First-principles data

BEEF-vdW on rescaled rev-vdW-DF2 geometries gives Al/Ru-terminated RuAl(110) with one outermost Al atom replaced by O (off-site relaxation of O) (remark: the same calculation in rev-vdW-DF2 missed its lab check on pure metals; metastable, as the impurity lies lower away from the site) a ΔE for host + H2O(g) → host with O replacing one Al + H2(g) + Al(s) of 2.53 eV and an impurity segregation energy, E(this site) − E(same site type 4.2 Å deep) of -2.22 eV.

r2SCAN+rVV10 on rescaled rev-vdW-DF2 geometries predicts that Nb in place of one Si atom 0.6 Å below the Co/Si-terminated CoSi(100) surface (remark: the same calculation in rev-vdW-DF2 missed its lab check on pure metals; the slab may have a lower magnetic state; the clean slab may be magnetic) has a substitutional energy of Nb at the Si site (μ_Nb and μ_Si from the pure solids) of 0.93 eV.

rev-vdW-DF2 gives I in place of one Ru atom 3.0 Å below the Ru(10-10) surface (remark: this method missed its lab check on pure metals) an I-for-Ru substitutional energy with μ(I) = E(HI, gas) − ½E(H2, gas) and μ(Ru) = E(solid Ru) per atom of 3.79 eV and an impurity segregation energy, E(this site) − E(same site type 4.6 Å deep) of 0.15 eV.

RPBE on rescaled rev-vdW-DF2 geometries predicts that Ge_Sc in ScSi(010) (Sc termination, depth 4.8 Å) (axes c < a < b) (remark: the same calculation in rev-vdW-DF2 missed its lab check on pure metals; run without spin, though it may be magnetic) has a substitutional energy of Ge at the Sc site (μ_Ge and μ_Sc from the pure solids) of 3.03 eV.